First-principles data

α-cristobalite SiO₂(101) with a single-silanol surface concentration of 4.9 × 10¹⁴ cm⁻², reaction O-H* + Ti(OtBu)4 → O-Ti(OtBu)3* + tBuOH (first ligand exchange), calculated in a cell of 1.63 square nanometers / RPBE//r2SCAN+rVV10 (remark: r2SCAN+rVV10 missed its lab check on barriers) / activation energy from the adsorbed state: 0.97 eV / transition-state energy relative to the separated reactants: 1.40 eV / reverse barrier from the adsorbed products: -0.05 eV / effective barrier with desorption included (largest climb from any state to a later one along the reaction path): 1.45 eV